DFT results

Task: estimate the r²SCAN+rVV10 result for C4H6O4Zn (P2_1/c, No. 14).
Answer: computed monolayer energy gap 5.70 eV and computed minimum direct band gap of the monolayer 5.76 eV

Task: estimate the HSE06 hybrid DFT result for SrGeF4 (P4/nmm, No. 129).
Answer: computed monolayer energy gap 5.70 eV

Task: estimate the HSE06 hybrid DFT result for C10H8N6Se2Zn (Cmce, No. 64).
Answer: computed monolayer energy gap 2.80 eV

Task: estimate the r²SCAN+rVV10 result for Ta2MoTe6 (C2/m, No. 12).
Answer: computed monolayer energy gap 0.00 eV

Q: What does HSE06 hybrid DFT give for Tl2FeCl2F2 (C2/m)?
A: The computed monolayer energy gap is 3.32 eV.

Q: What does HSE06 hybrid DFT give for palladium(II) sulfite (P2_1/m, No. 11)?
A: The computed monolayer energy gap is 2.61 eV.

Task: estimate the HSE06 hybrid DFT result for CrPuO6 (C2).
Answer: computed monolayer energy gap 3.33 eV

Q: What does r²SCAN+rVV10 give for ZrSe2 (P-6m2) (layer: kind 2 of 3)?
A: The computed monolayer energy gap is 1.08 eV and the computed minimum direct band gap of the monolayer is 1.36 eV.

Task: estimate the r²SCAN+rVV10 result for Ba2Rh2GeSi (P4mm, No. 99).
Answer: computed monolayer energy gap 0.00 eV

Task: estimate the r²SCAN+rVV10 result for FeNb2S6 (C2/m, No. 12).
Answer: computed monolayer energy gap 0.00 eV

Q: What does r²SCAN+U+rVV10 give for MnSb2F12 (P-1, No. 2)?
A: The computed monolayer energy gap is 3.77 eV and the computed monolayer band gap with spin-orbit coupling is 3.77 eV.

Q: What does HSE06 hybrid DFT give for La2GeBr2 (P-3m1, No. 164)?
A: The computed monolayer energy gap is 0.77 eV.

Q: What does HSE06 hybrid DFT give for Mn(H2PO4)2·2H2O (P2_1/c, No. 14)?
A: The computed monolayer energy gap is 4.97 eV.

Task: estimate the HSE06 hybrid DFT result for dibismuth tritelluride (C2/m, No. 12).
Answer: computed monolayer energy gap 1.55 eV

Task: estimate the r²SCAN+rVV10 result for Pt3GaO8 (R-3m, No. 166).
Answer: computed monolayer energy gap 0.00 eV and computed single-spin-channel gap of an isolated layer 2.66 eV

Q: What does r²SCAN+rVV10 give for Bi2AsS2 (C2/m, No. 12)?
A: The computed monolayer energy gap is 0.82 eV, the computed minimum direct band gap of the monolayer is 1.00 eV and the computed monolayer band gap with spin-orbit coupling is 0.48 eV.

Q: What does HSE06 hybrid DFT give for VSiTe3 (P-1, No. 2)?
A: The computed monolayer energy gap is 0.91 eV.

Q: What does HSE06 hybrid DFT give for silicon monophosphide (C2/m, No. 12)?
A: The computed monolayer energy gap is 2.59 eV.

Task: estimate the HSE06 hybrid DFT result for InI2Br (P1).
Answer: computed monolayer energy gap 2.77 eV

Task: estimate the HSE06 hybrid DFT result for InS (R3m).
Answer: computed monolayer energy gap 2.76 eV

Task: estimate the HSE06 hybrid DFT result for NaPdBr4 (P2_1/c, No. 14).
Answer: computed monolayer energy gap 1.66 eV

Task: estimate the HSE06 hybrid DFT result for Ca3MnBr8 (R-3m, No. 166).
Answer: computed monolayer energy gap 5.03 eV

Q: What does r²SCAN+rVV10 give for InSnTe (R-3m, No. 166)?
A: The computed monolayer energy gap is 0.61 eV and the computed monolayer band gap with spin-orbit coupling is 0.40 eV.

Q: What does HSE06 hybrid DFT give for Ca2O(OH)2 (P-3m1, No. 164)?
A: The computed monolayer energy gap is 4.48 eV.